First-principles data

crystal & space group & case & theory & remark & result \\
\hline
La₂Ag₃NiAl₂ & No. 156 & with the lattice vectors of La₂Pd₃NiAl₂ & r2SCAN & - & calculated VBM–CBM gap 0.0 eV \\
ScZrIn6 & P4/mmm & - & optB88-vdW & doubtful: it includes the strain energy of another functional's geometry & E_form -0.2 eV atom⁻¹ \\
Pt₅Ge & No. 12 & - & r2SCAN & - & Debye temperature ΘD from the average sound velocity 192.6 K \\
Hg₂GeSiSb₄ & No. 82 & - & PBEsol & - & min. optical phonon freq. at Γ (imag. as negative) 20.89 cm⁻¹ \\